Task: estimate the r2SCAN ΔSCF on HSE06 geometries result for a Si atom (bonded to 3 O at 1.62 to 1.63 Å and 1 Si at 2.40 Å; 1.3 Å from the defect's centre; 2.4 Å into the amorphous SiO2 from the interface) at an O vacancy (charge 0; 1.4 Å into the amorphous SiO2 from the interface) in a stack of SiO2 on (001)-oriented Si (remark: atoms' shifts narrowly missed their lab check; one small model of the interface; the frozen core made Si's shifts 12% too large in test molecules).
Answer: core-level Si 2p binding-energy shift (relative to the same atom without the defect) -0.90 eV